DFT results

| crystal | space group | case | theory | remark | result |
|---|---|---|---|---|---|
| ZrRhP (zirconium rhodium phosphide) | #62 | r2SCAN-relaxed structure, b < a < c | r²SCAN | its Fermi surface is small, so slight doping could change this greatly | average carrier speed at the Fermi level 3.15 ×10⁵ m/s |
| the transition state of the gas-phase protolysis TaF5 + CH3CH(CH3)OH → Ta(CH3CH(CH3)O)F4 + HF | - | singlet path | ωB97X-D3(BJ) | - | interatomic distance R(H-F) of the incipient bond 1.05 Å; H–F Mayer bond order (forming bond) 0.65 |
| zinc blende GaAs | - | vacancy-oxygen pair (V_Ga–O_As), charge 0, spin 1, about Cs symmetry, nucleus: As with 4 Ga at 2.45 to 2.48 Å, 4.13 Å from the atom with the most spin, mean of 2 alike | HSE06 | the isotropic part lacks core polarization; in a test radical the isotropic part was over 25% off the all-electron value | arsenic-75 hyperfine tensor eigenvalue with the smallest absolute value 5.84 MHz; ⁷⁵As hyperfine principal component A2 (ordered by magnitude) 6.39 MHz; arsenic-75 hyperfine tensor eigenvalue with the largest absolute value 28.1 MHz |
| gas-phase reaction W(CO)5(NMe3) → W(CO)4(NMe3) + CO | - | - | a collision-limit estimate on PBE0-D3(BJ) | not checked against measurements | upper-bound log10 k(p→∞) at 200 °C, with k in s⁻¹ -0.4; upper-bound log10 k(p→∞) at 300 °C, with k in s⁻¹ 3.1; upper-bound log10 k(p→∞) at 400 °C, with k in s⁻¹ 5.5 |
| amorphous SiO2 surface with OH at an areal density of 4.1 nm⁻² | - | C atom (in C2H6NSi; bonded to 3 H and N) of the adsorbed product of the step O-SiH(NMe2)2* → O-SiH(NMeCH2)* + HNMe2 (earlier: SiH(NMe2)3 binds at O-H and loses NMe2 as HNMe2), surface coverage 0.69 nm⁻² | r2SCAN ΔSCF on r2SCAN+rVV10 geometries | its lab check passed, but had no case like this; one small patch, and a learned potential made the glass; the surface is metastable, as it has a lower form; the product may have lower forms | C 1s core ionization energy (relative to the vacuum level of the surface with no adsorbate, calibrated using one experimental peak) 291.38 eV |
| gas-phase silylation Ni(acac)2 + Si2H6 → Ni(SiH3)(acac) + SiH3OC(CH3)(CHC(CH3)(O)) | - | acac: acetylacetonate | r2SCAN-D4//ωB97X-D3(BJ) | not checked against measurements; a ground state's spin is unsure | enthalpy of reaction at 298 K 109.3 kJ/mol |
| amorphous In-Ga-Zn oxide (In:Ga:Zn = 1:2:1) | - | O atom (bonded to 2 In and 1 Ga; 3.60 Å from the defect) at interstitial H (charge -1; as a hydroxyl; nearest metals In at 2.6 Å, Ga at 2.6 Å, In at 2.6 Å, Ga at 2.9 Å and Ga at 3.3 Å) | r²SCAN | not checked against measurements; a learned potential made the glass; metals trap two of the electrons, and in HSE06 such forms are almost never as stable as charge +1; includes a lasting rearrangement of the glass; without the cell's charged background, about 0.2 eV higher per unit of positive charge; with the core hole its sign may differ | initial-state chemical shift of the O 1s binding energy from its mean in the defect-free film -0.49 eV; initial-state O 1s core-level binding energy shift relative to the same atom in the defect-free structure 0.16 eV |
| isolated neutral Mo–Cs atom pair | - | lowest-energy electronic solution found, vs. two non-interacting atoms | scalar-relativistic LDA | not checked against measurements | pair interaction energy at an interatomic distance of 0.35 Å 8703.8 eV; pair interaction energy at an interatomic distance of 0.4 Å 5992.6 eV; pair interaction energy at an interatomic distance of 0.45 Å 4318.0 eV; pair interaction energy at an interatomic distance of 0.5 Å 3208.6 eV; pair interaction energy at an interatomic distance of 0.6 Å 1835.0 eV; pair interaction energy at an interatomic distance of 0.7 Å 1062.9 eV |
| thermal ALD of Mo on Mo(110) from MoOCl4, then SiH4 | - | doses: 10 Pa for 2 s then 100 Pa for 10 s, with 5 s purges | a mean-field microkinetic model on r2SCAN+rVV10//rev-vdW-DF2 (worse than guessing on published processes) | this model missed its lab check; saturation is unsure, as dense layers rebuild the surface; no growth of Mo, with solid SiO2 favoured; that may be false, as this functional puts deposition too far uphill | net Mo gain per ALD cycle at a substrate temperature of 100 °C 0.00 atoms/nm²; net Mo gain per ALD cycle at a substrate temperature of 200 °C 0.00 atoms/nm² |
| clean Cu(111) surface | - | reaction Ru(tmm)(CO)3 → Ru(tmm)(CO)2* + CO* (Ru(tmm)(CO)3 = tricarbonyl(trimethylenemethane)ruthenium) at a full inhibitor layer of aniline (bound by aniline → C6H6N* + ½ H2; 5.4 per nm²), 1.48 nm² surface unit cell | optB88-vdW//r2SCAN+rVV10 | not checked against measurements; a surface atom is drawn up, over an unknown barrier | energy change of reaction from isolated reactants to adsorbed products 1.35 eV |
| amorphous In-Ga-Zn-O (In:Ga:Zn = 5:1:6) | - | O atom (bonded to 1 Ga and 3 Zn; 3.02 Å from the defect) at interstitial H (charge -1; as a hydroxyl; nearest metals Zn at 2.4 Å, Ga at 2.5 Å, Zn at 2.6 Å, In at 2.8 Å and In at 3.0 Å) | HSE06 on r2SCAN geometries | such values missed their lab check; a learned potential made the glass; it may ionize in a larger cell; metals trap two of the electrons, and in HSE06 such forms are almost never as stable as charge +1 | ¹⁷O quadrupole coupling constant (C_Q) -3.49 MHz |
| gas-phase reaction MoCl4(NCMe)2 → MoCl4(NCMe) + MeCN | - | NCMe: acetonitrile | PBE0-D3(BJ) | this method missed its lab check | DH_298 (bond dissociation enthalpy) 52.8 kJ/mol; ΔrS(298 K, 1 bar) 145 J/(mol K) |